Formula & Symmetry & Case & Functional & Minimum O-Hf distance [angstrom] & Minimum O-N distance [angstrom] & O offset from the closest perfect-lattice Hf position (a vacancy) [angstrom] \\
\hline
hafnium nitride & Fm$\bar{3}$m & oxygen trapped by the hafnium vacancy, O with 3 Hf and 4 N neighbors & r2SCAN & 2.00 & 2.24 & 1.56 \\